Computed values

According to r2SCAN meta-GGA, a (010)-oriented surface of Ca3Zn4 intermetallic in Immm (6.6 Å film) has a theoretical band gap of 0.0 eV.

According to r2SCAN meta-GGA, a (001)-oriented surface of Sc3SiSe in P2_1/m (15.1 Å film) has a theoretical band gap of 0.0 eV.

According to HSE06 hybrid DFT, the (010) surface of Ag2ClBr in Fmm2 (11.8 Å film) has a theoretical band gap of 3.1 eV.

At the HISS level, a (100)-oriented surface of Zr3Ir intermetallic in I-42m (13.3 Å film) shows a theoretical band gap of 0.0 eV. In experiments on bulk Zr3Ir (I-42m), the band gap is 0 eV (a metal, no gap).

According to HSE06 hybrid DFT, a (10-10)-oriented surface of Sc2SiTe in R-3m (4.5 Å film) has a theoretical band gap of 0.0 eV.

At the HSE06 hybrid DFT level, a (010)-oriented surface of Si4C3Ge in Pmc2_1 (11.3 Å film) shows a theoretical band gap of 1.1 eV.

According to HSE06 hybrid DFT, a (100)-oriented surface of copper aluminum silicide Cu5Al2Si in I4/mmm (9.4 Å film) has a theoretical band gap of 0.0 eV.

According to HSE12+SOC, a (11-20)-oriented surface of In4GaAs3Sb2 in R3m (6.6 Å film) has a theoretical band gap of 1.0 eV.

According to GW (G₀W₀@r²SCAN), the (100) surface of Tl5Br4I in C2/m (6.8 Å film) has a theoretical band gap of 4.7 eV.

At the HSE06 hybrid DFT level, a (11-20)-oriented surface of Zr2Nb2CN3 in R3m (7.9 Å film) shows a theoretical band gap of 0.0 eV.

At the N12-SX level, a (110)-oriented surface of InAlAsSb in Pmn2_1 (3.7 Å film) shows a theoretical band gap of 2.3 eV.

At the HSE06 hybrid DFT level, a (010)-oriented surface of scandium gallium nitride Sc3Ga2N5 in Immm (8.9 Å film) shows a theoretical band gap of 2.0 eV.

At the HSE06+D3(BJ) level, ReMoVSe5Te in Cm shows a theoretical band gap of 1.1 eV.

According to HSE12, a (110)-oriented surface of YScAgCu intermetallic in F-43m (7.2 Å film) has a theoretical band gap of 0.0 eV.

According to HISS, FePt5Zn4 intermetallic in P4/mmm has a theoretical band gap of 0.0 eV.

At the HSE06 hybrid DFT level, a (10-11)-oriented surface of niobium nitride Nb3N2 in R-3c (8.7 Å film) shows a theoretical band gap of 0.0 eV.